formula	space group	case	theory	remark	result
wurtzite InN	P63mc	Mo on In's site	HSE06 hybrid DFT	-	distance from the Mo atom to its nearest neighbour, N (charge +3) 1.86 Å; displacement of the Mo atom from the lattice site (charge +3) 0.01 Å
GaN	-	Mo_i defect	DD-RSH-CAM	-	distance from the Mo atom to its nearest neighbour, N (charge +5) 1.73 Å; distance from the Mo atom to its nearest neighbour, N (charge +4) 1.73 Å; distance from the Mo atom to its nearest neighbour, N (charge +3) 2.03 Å; distance from the Mo atom to its nearest neighbour, N (charge +2) 2.06 Å; distance from the Mo atom to its nearest neighbour, N (charge +1) 2.22 Å
YAl3N4	Cm	interstitial Mo, an ordered alloy	HSE06 hybrid DFT	this charge state isn't settled	distance from the Mo atom to its nearest neighbour, N (charge +4) 1.87 Å; distance from the Mo atom to its nearest neighbour, N (charge +3) 2.16 Å; distance from the Mo atom to its nearest neighbour, N (charge +2) 2.25 Å; distance from the Mo atom to its nearest neighbour, N (charge +1) 2.33 Å; distance from the Mo atom to its nearest neighbour, N (charge -1) 1.89 Å
Ta3N5	No. 63	Mo_Ta defect, site 8f (6 × N, mean bond length 2.09 Å)	r2SCAN meta-GGA	-	distance from the Mo atom to its nearest neighbour, N (charge 0) 1.81 Å; displacement of the Mo atom from the lattice site (charge 0) 0.10 Å; distance from the Mo atom to its nearest neighbour, N (charge -1) 1.98 Å; displacement of the Mo atom from the lattice site (charge -1) 0.09 Å
AlN	-	Mo_i defect	r2SCAN meta-GGA	the guest may have taken a host atom's site	distance from the Mo atom to its nearest neighbour, N (charge +5) 1.81 Å; distance from the Mo atom to its nearest neighbour, N (charge +4) 1.91 Å
Al7ScN8	No. 8	Mo_Al defect, alloy with ordered site occupancy, 2a crystallographic site with 4 adjacent nitrogen atoms, 1.91 Å away on average	r2SCAN meta-GGA	-	distance from the Mo atom to its nearest neighbour, N (charge +3) 1.85 Å; displacement of the Mo atom from the lattice site (charge +3) 0.04 Å; distance from the Mo atom to its nearest neighbour, N (charge +2) 1.91 Å; displacement of the Mo atom from the lattice site (charge +2) 0.13 Å; distance from the Mo atom to its nearest neighbour, N (charge +1) 1.96 Å; displacement of the Mo atom from the lattice site (charge +1) 0.26 Å